Formula & Symmetry & Case & Functional & Remark & Result \\
\hline
the reaction Rh(hfac)(CO)2* → Rh(CO)2* + hfac* on Rh(111) precovered with 2.5 I per nm² & - & 1.57 nm² cell, hfac: hexafluoroacetylacetonate & optB88-vdW//rev-vdW-DF2 & the same calculation in rev-vdW-DF2 missed its lab check on clean surfaces' barriers; the barrier may be too high, as the path starts above the reactants' lowest state; the clean surface's cell may differ in width & energy of the transition state less that on the clean surface, both relative to the gas 0.17 eV \\
amorphous In2O3 & - & O atom (bonded to 4 In; 2.83 Å from the defect) at interstitial H (charge +1; as a hydroxyl; nearest metals In at 2.6 Å, In at 2.7 Å, In at 2.8 Å, In at 2.9 Å and In at 2.9 Å) & LAK on r2SCAN geometries & such values missed their lab check; a learned potential made the glass & quadrupole coupling C_Q of ¹⁷O -1.00 MHz \\
gas-phase dissociation CoCp(C4H6) → Co(C4H6) + Cp & - & ligand: butadiene & PBE0-D3(BJ)//ωB97X-D3(BJ) & not checked against measurements; the double hybrid and the other functionals disagree; a ground state's spin is unsure & bond dissociation energy at 0 K 3.67 eV \\
amorphous oxide of Ga and Zn in the atomic ratio 1:2 & - & Zn atom (with a share of the trapped electrons; neighbours O at 1.94, 2.04 and 2.19 Å; nearest metal Ga at 2.47 Å; 3.65 Å from the defect) at interstitial H (charge -1; as a hydroxyl; nearest metals Zn at 2.5 Å, Ga at 2.5 Å, Zn at 2.6 Å, Zn at 2.7 Å and Zn at 3.0 Å) & r2SCAN meta-GGA & such values missed their lab check; a learned potential made the glass; metals trap two of the electrons, and in HSE06 such forms are almost never as stable as charge +1; includes a lasting rearrangement of the glass & quadrupole coupling C_Q of ⁶⁷Zn -24.7 MHz; field-gradient asymmetry η 0.59 \\
CH2CHCH2-precovered Ir(211) (2.2 CH2CHCH2 per nm²) with adsorbed Ir(CH2CHCH2)3 & - & 1.82 nm² cell & r2SCAN+rVV10//rev-vdW-DF2 & the same calculation in rev-vdW-DF2 missed its lab check on clean surfaces & adsorption energy (negative if bound) -3.33 eV; change in adsorption energy from the clean surface (positive if weaker) 2.98 eV \\
the reaction SiCl(CH3)3* → SiCl(CH3)2* + CH3* on Ni(111) & - & - & optB88-vdW//rev-vdW-DF2 & the same calculation in rev-vdW-DF2 missed its lab check; a lower path, on which other bonds change too, may exist & activation barrier from the adsorbed reactant 1.55 eV; energy of the transition state relative to the gas-phase reactant 0.87 eV \\
H-terminated Si(100)-(2×1) (one H per dimer atom) & - & etch step (*Si)2(*SiH)Si• + XeF2(g) → (*Si)2(*SiH)SiF + XeF(g) (the dangling bond taking F from XeF2), 1.18 nm² cell & RPBE//r2SCAN+rVV10 & r2SCAN+rVV10 missed its lab check on barriers; no saddle was found; other bonds change too; semilocal DFT tends to lower or remove radicals' barriers & overall barrier (largest rise from any state to a later one, desorption included) 2.45 eV \\
the reaction H2O* + Cl* → HCl* + OH* on Si-terminated HfSi(210) (axes b < c < a) & - & - & rev-vdW-DF2 & this method missed its lab check; freeing the products takes more than this barrier; no saddle was found on the path; a reactant or product has no intact minimum & energy of the proposed path's top above the separately adsorbed reactants 1.16 eV \\
HZO (HfZrO4) & Pc & Cr_Hf, polar orthorhombic phase, Hf and Zr in alternate (001) planes, charge 0, spin 1, about C1 symmetry, nucleus: O with 1 Cr at 1.97 Å, 2 Zr at 2.15 to 2.28 Å and 1 Hf at 2.40 Å, 1.97 Å from the atom with the most spin & PBEsol on HSE06 geometries & - & isotropic ¹⁷O hyperfine coupling a 2.67 MHz; axial ¹⁷O hyperfine coupling b (A∥ = a + 2b) 3.25 MHz; quadrupole coupling eQVzz/h of ¹⁷O -2.80 MHz; net spin on the atom (in its Voronoi cell) -0.013 electrons \\
a-In–Ga–Zn–O with cation ratio In:Ga:Zn = 1:1:2 & - & O atom (bonded to 1 In, 1 Ga and 2 Zn; 2.94 Å from the defect) at interstitial H (charge -1; as H on metal; nearest metals Zn at 1.6 Å, Zn at 1.9 Å, Ga at 2.5 Å, Zn at 2.6 Å and Ga at 3.0 Å) & LAK on r2SCAN geometries & such values missed their lab check; a learned potential made the glass; usually not the lowest form at this charge & quadrupole coupling C_Q of ¹⁷O -2.83 MHz \\
Zn4SeS3 & P-43m & Al on Zn's site, an ordered alloy & HSE06 hybrid DFT & - & distance from the Al atom to its nearest neighbour, S (charge +1) 2.28 Å; displacement of the Al atom from the lattice site (charge +1) 0.01 Å \\
gas-phase oxidative addition of SiH2Cl2 to IrCl3 to form Ir(SiH2Cl)Cl4 & - & - & ωB97M-V//ωB97X-D3(BJ) & this method missed its lab check on transition metals' reaction enthalpies; a species has a lower, rearranged form; strong spin-orbit coupling is left out; an atom bridges the metal and another atom in the product & reaction enthalpy at 298 K -7.5 kJ/mol; Gibbs energy of reaction at 100 °C and 1 bar 58.3 kJ/mol; Gibbs energy of reaction at 200 °C and 1 bar 76.5 kJ/mol; Gibbs energy of reaction at 300 °C and 1 bar 94.6 kJ/mol; Gibbs energy of reaction at 400 °C and 1 bar 112.5 kJ/mol \\
Nd-doped, O-deficient tetragonal ZrO2 (P42/nmc) with Nd on 6.25% of cation sites and compensating vacancies on 1.56% of O sites & - & clamped to the polar phase's (001) plane at -2% biaxial strain, in its own lowest orientation, one quasi-random Zr30Nd2O63 cell & r2SCAN+rVV10 & - & effective coordination number of Nd 7.8; mean bond length of Nd 2.386 Å; effective coordination number of Zr 6.7; mean bond length of Zr 2.149 Å; effective coordination number of O 3.4; mean bond length of O 2.159 Å \\
short-circuited Hf(0001)/ZrO2(001)/Hf(0001) capacitor with a polar Pca2_1 film & - & 8 cation planes thick, hcp Hf strained to fit the film, abrupt single-domain model, polarization counted from cubic fluorite & r2SCAN+rVV10 & not checked against measurements & out-of-plane zero-field polarization of the structure in the film's middle (counted from cubic fluorite) 52.8 μC/cm²; electric displacement field in the film's middle 52.4 μC/cm²; out-of-plane strain in the film's middle (relative to the bulk at the same in-plane lattice) 0.2 %; mean out-of-plane polar cation-anion offset in the bulk 0.29 Å \\
Ge-Si oxidation reaction of Ge(GeH3)(SiH3)(OH)-SiH3 (a molecular model of SiGe) with aqueous peroxyacetic acid & - & 3 further explicit waters, etchant at 1 mol/L, multistep oxidation & ωB97M-V/SMD//B3LYP-D4 & this method missed its lab check; the vibrations don't confirm a saddle & Gibbs energy of the first transition state relative to the separated reactants (Si-O forms, 25 °C) 73.9 kJ/mol \\
SiO2(101) (α-cristobalite) with 4.9 F nm⁻² & - & ligand transfer F* + Al(CH3)2(OCH3) → OCH3* + AlF(CH3)2, which hands OCH3 to a top Si atom (originally bonded to 3 O and 1 F), 1.63 nm² cell & RPBE//r2SCAN+rVV10 & r2SCAN+rVV10 missed its lab check on barriers; no saddle was found & activation barrier (from the adsorbed state) -0.42 eV; overall barrier (largest rise from any state to a later one, desorption included) 0.16 eV \\
aluminum (Al) & Fm-3m & substitutional-interstitial Mn-O pair (Mn on the Al site), 108-site supercell & PBEsol on rescaled r2SCAN geometries & not checked against measurements; may not be converged with the k-mesh & binding energy (of the most stable configuration found, positive if they attract) 0.037 eV \\
As vacancy plus H close to the interface between Al2O3 and the cation-terminated (001) face of In0.5Ga0.5As & - & 2.0 Å into the In0.5Ga0.5As from interface 1, the upper cation-terminated (001) face of In0.5Ga0.5As against Al2O3 & HSE06 hybrid DFT & one site in one model; shallow levels aren't counted; the passivant doesn't stay bonded at the defect; includes a wider rearrangement of the stack; its depth differs with its charge & stable charge with the Fermi level at the VBM of In0.5Ga0.5As 2 e; stable charge with the Fermi level at the CBM of In0.5Ga0.5As 0.00 e \\
a-In–Ga–Zn–O with cation ratio In:Ga:Zn = 2:3:1 & - & O atom (bonded to 2 In and 1 Ga; 3.18 Å from the defect) at an O vacancy with one H 2.0 Å away (charge -1; as H on metal; the missing O was bonded to 1 In and 2 Ga; the metals nearest to the vacant site are In at 1.5 Å, Ga at 2.0 Å, Ga at 2.6 Å, Zn at 3.3 Å and Ga at 3.4 Å) & LAK on r2SCAN geometries & such values missed their lab check; a learned potential made the glass; it may ionize in a larger cell; metals trap two of the electrons, and in HSE06 such forms are almost never as stable as charge +1 & quadrupole coupling C_Q of ¹⁷O 4.90 MHz \\
BAs (F-43m) with Si on 6.25% of the B sites (2.3×10²¹ cm⁻³) & - & periodic array of neutral dopants, at the undoped r2SCAN lattice, no spin-orbit coupling & LAK on r2SCAN geometries & not checked against measurements & shift of the valence band edge on doping (aligned at the host's cores) -0.088 eV; spectral weight kept by the valence band edge 99 %; share of the valence band edge on Si 2.6 %; shift of the conduction band edge on doping (aligned at the host's cores) -0.210 eV; spectral weight kept by the conduction band edge 98 %; share of the conduction band edge on Si 6.7 % \\
hexagonal molybdenum ditelluride & - & Gd_Mo & HSE06 hybrid DFT & a charge may not be stable; not checked against measurements; 4f levels left out & transition level above valence band (-2/-3) 1.12 eV; transition level below conduction band (-2/-3) 0.08 eV \\
intermetallic RuTi & Pm-3m & vacancy-mediated migration of Ag, on Ti's site, paired with a vacancy of Ti, rich limits set by the pure elements or spontaneous vacancies, ignoring other compounds & RPBE on r2SCAN geometries & the same calculation in r2SCAN missed its lab check; may not be converged with the cell's size; an upper bound; diffusion in real samples may be far faster & activation energy of diffusion with equilibrium vacancies (Ru-rich) 4.62 eV; activation energy of diffusion with equilibrium vacancies (Ti-rich) 6.10 eV \\
Ca at the Σ3 (111)[1-10] symmetric tilt grain boundary in bcc Mo & - & one solute atom per 0.69 nm² & DFT (PBEsol) & only its sign in r2SCAN was checked against measurements & Rice-Wang change in the work of separation per solute atom (negative if embrittling) (solute at its most stable site on either fracture surface) -3.31 eV \\
amorphous oxide of Ga and Zn in the atomic ratio 5:1 & - & O atom (bonded to 2 Ga and 1 Zn; 3.48 Å from the defect) at an O vacancy (charge 0; the missing O was bonded to 3 Ga and 1 Zn; nearest metals Ga at 1.6 Å, Ga at 1.8 Å, Ga at 2.1 Å, Zn at 2.7 Å and Ga at 3.5 Å) & r2SCAN meta-GGA & such values missed their lab check; a learned potential made the glass & quadrupole coupling C_Q of ¹⁷O 6.25 MHz; field-gradient asymmetry η 0.39 \\
SiH4 adsorbed on Si-terminated tetragonal WSi2(112) precovered with 14.5 Si per nm² & - & 1.24 nm² cell & optB88-vdW//rev-vdW-DF2 & the same calculation in rev-vdW-DF2 missed its lab check on clean surfaces; the surface itself rearranges; the layer rearranges into a lower form than its reference; an adsorbed state may be short-lived; the search may have missed a lower arrangement of the layer & adsorption energy (negative if bound) -0.51 eV; change in adsorption energy from the clean surface (positive if weaker) -0.23 eV \\
OH/H-terminated Ge(100)-(2×1) (one of each per dimer, all OH on the same side of the dimer row) & - & band of the Ge-O stretch of OH bonded to Ge (2 modes per cell) at the reacting site after the step O-H* + Hf(NEtMe)4 → O-Hf(NEtMe)3* + HNEtMe, 1.3 nm² cell & DFT (PBEsol) & the product may have lower forms & mean length of the stretching bonds 1.810 Å \\
Mg_1 on clean NiAl(110) & - & unreacted with the surface & RPBE & the same calculation in r2SCAN+rVV10 missed its lab check & binding energy against the free atom (positive if bound) 1.36 eV \\
the aqueous cleavage of the Si-Si bond of SiH2(SiH3)-SiH3 (a cluster model of silicon) by water & - & 4 further explicit waters, in pure water, an alternative to the lowest path found, direct path with no adduct & r2SCAN-D4/SMD//B3LYP-D4 & this method missed its lab check & Gibbs energy barrier at 25 °C (largest rise from the reactants or any minimum reached first) 118.0 kJ/mol \\
monoclinic hafnium oxide & - & Nb_Hf–N_i center, charge -1, spin 1/2, about C1 symmetry, nucleus: Hf with 7 O at 2.05 to 2.24 Å, 4.09 Å from the atom with the most spin & PBEsol on HSE06 geometries & this charge is never the stable one & net spin on the atom (in its Voronoi cell) 0.006 electrons \\
amorphous Ga-Zn oxide (Ga:Zn = 2:1) & - & hydroxyl's O at interstitial H (charge -1; with two electrons trapped on metals) & HSE06 on r2SCAN geometries & such values missed their lab check; a learned potential made the glass; some sites may ionize in a larger cell; some sites aren't minima in HSE06; most sites include a lasting rearrangement of the glass & size of the quadrupole coupling C_Q of ¹⁷O (mean over 34 sites) 5.89 MHz; size of the quadrupole coupling C_Q of ¹⁷O (lowest of 34 sites) 2.81 MHz; size of the quadrupole coupling C_Q of ¹⁷O (highest of 34 sites) 7.72 MHz; scatter (1σ) of the size of the quadrupole coupling C_Q of ¹⁷O (over 34 sites) 1.18 MHz; size of the quadrupole coupling C_Q of ¹⁷O (mean over the 9 sites where it's bonded to 2 Ga) 6.62 MHz; size of the quadrupole coupling C_Q of ¹⁷O (mean over the 7 sites where it's bonded to 1 Ga and 1 Zn) 6.59 MHz \\
alpha-alumina & R-3c & Hf_Al–H_i center, charge -1, spin 1/2, about C1 symmetry, nucleus: Al with 6 O at 1.83 to 2.00 Å, 2.89 Å from the atom with the most spin & DD-PBE0 on HSE06 geometries & - & quadrupole coupling eQVzz/h of ²⁷Al -4.79 MHz; net spin on the atom (in its Voronoi cell) 0.006 electrons \\
diffusion of the interstitial B along the coincidence interface of tetragonal MoSi2(110) with Ti-terminated TiN(111) & - & matched at 4:9 surface cells, rotated by 0.1°, TiN strained by 0.9% and 0.6% & r2SCAN meta-GGA & this method missed its lab check; an idealized interface & segregation energy from the same defect in bulk MoSi2 (negative if bound) -1.53 eV \\